Simulation summary

| formula | symmetry | system | method | remark | result |
|---|---|---|---|---|---|
| W3NbGeSi7 | #99 | - | GGA-PBEsol | without LO-TO splitting | highest optical phonon frequency at Γ 444 cm⁻¹ |
| Ca-Ag-In compound CaAg2In | #225 | at p = 4.5 GPa | HSE | - | atomic volume 20.5 Å^3/atom |
| Ni3Sn-type MoRh3 | - | - | HSE | - | electronic density of states near the Fermi level (within about 0.2 eV) 0.622 states/eV per atom |
| BaCaPtAl | R3m | - | GGA-PBEsol | - | minimum optical phonon frequency ω_min at the Γ point (imaginary modes negative) 54.10 cm⁻¹; e-ph resistivity at 300 K (I ∥ ab) 56.88 μΩ cm; phonon-induced electrical resistivity in the c direction at 300 K 104.6 μΩ cm; electron-phonon coupling constant λ 0.617; electron mean free path (EMFP) at 300 K 3.263 nm |